Computed values

bare MgO(100), C atom (bonded to 3 H and N; one of 2 alike) of intact adsorbed SiMe3(NMe2), coverage 0.71 per nm² by PBEsol ΔSCF on r2SCAN+rVV10 geometries (remark: its lab check passed, but had no case like this) => core-level C 1s binding energy (from the vacuum level of the adsorbate-free surface, calibrated to one measured line) 290.52 eV
Te at the Σ5 symmetric tilt grain boundary on the (310) plane with [001] tilt axis in fcc Cu, one solute atom per 0.81 nm² by RPBE (remark: only its sign in r2SCAN was checked against measurements) => Rice-Wang change in the work of separation per solute atom (negative if embrittling) (solute left where the cleavage finds it) -1.36 eV
clean Si0.75Ge0.25(001)-(2×1) surface, pseudomorphically strained to Si (−1.0% strain), reaction Si2H6(g) → Si2H5* + H* (dissociative adsorption) at the two atoms of one dimer (bare Si and bare Si), 2.36 nm² cell by transition-state theory on rev-vdW-DF2//r2SCAN+rVV10 (remark: r2SCAN+rVV10 missed its lab check on barriers; one random arrangement of the alloy) => log10 of the rate of crossing the barrier in s⁻¹ (from the gas at 1 Torr, per free site, 400 °C) 2.9, log10 of the rate of crossing the barrier in s⁻¹ (from the gas at 1 Torr, per free site, 600 °C) 2.5, log10 of the rate of crossing the barrier in s⁻¹ (from the gas at 1 Torr, per free site, 800 °C) 2.3, log10 of the rate of crossing the barrier in s⁻¹ (from the gas at 1 Torr, per free site, 1000 °C) 2.2, log10 of the rate constant of crossing the barrier in s⁻¹ (from the adsorbed state, 400 °C) 10.0, log10 of the rate constant of crossing the barrier in s⁻¹ (from the adsorbed state, 600 °C) 10.3
gas-phase dissociative ionization e⁻ + ZnH(OiPr) → ZnH⁺ + OiPr + 2 e⁻ by CCSD(T)//ωB97X-D3(BJ) (remark: not checked against measurements) => thermochemical threshold energy at 0 K 11.87 eV
entrance-channel complex of the gas-phase WOCl4 + NH3 → W(NH2)(OH)Cl4 addition, singlet by PW6B95-D3(BJ)//ωB97X-D3(BJ) (remark: not checked against measurements) => enthalpy at 298 K relative to the separated reactants -65.7 kJ/mol
gaseous Mo(C4H6)(CO)2⁻, doublet, anion of: (butadiene)dicarbonylmolybdenum by ωB97X-D3(BJ) => zero-point energy 2.784 eV
GaN, Si_N, charge 0, Cs but nearly C3v symmetry, local vibrational mode: the highest of 3, mainly a stretch of Ga-Si, in a phonon gap by RPBE at r2SCAN's lattice (remark: its lab check passed, but had no case like this) => harmonic wavenumber 487 cm-1
non-crystalline Ga-Zn oxide of metal composition Ga:Zn = 2:1, Ga atom (neighbours O at 1.81, 1.84, 1.86 and 1.90 Å; nearest metal Zn at 2.83 Å), defect-free, quenched sample 1 by LAK ΔSCF on r2SCAN geometries (remark: not checked against measurements; a learned potential made the glass) => core-level Ga 2p binding-energy shift (relative to its element's mean in the defect-free film) -0.22 eV